Simulation summary

Pt2NiCuAl6(010) slab in No. 8, 4.1 Å film; SevenNet-0 (machine-learned potential); surface energy 1.16 J/m2
KLiS(100) slab in No. 129, 12.8 Å film; r2SCAN+rVV10 (remark: doubtful: it includes the strain energy of another functional's geometry); surface energy 0.57 J/m2
Sc2V3O8 in C2/m, (100) surface, 5.0 Å film; HSE06 hybrid DFT (remark: doubtful: it includes the strain energy of another functional's geometry); surface energy 1.67 J/m2
Sc4AgZn(110) slab in No. 123, 9.2 Å film; DFT-LDA (remark: doubtful: it includes the strain energy of another functional's geometry); surface energy 1.24 J/m2
Zr2PdAl(110) slab in No. 123, 10.6 Å film; HSE12s (remark: doubtful: it includes the strain energy of another functional's geometry); surface energy 1.62 J/m2
Al3BNP3(010) slab in No. 8, 8.7 Å film; DFT-LDA (remark: doubtful: it includes the strain energy of another functional's geometry); surface energy 0.70 J/m2
Pt2Cu(001) slab in No. 63, 5.8 Å film; r2SCAN+SOC; surface energy 2.13 J/m2
ordered Ta0.5Nb0.5W(110) slab in No. 123, 4.5 Å film; r2SCAN+SOC; surface energy 3.03 J/m2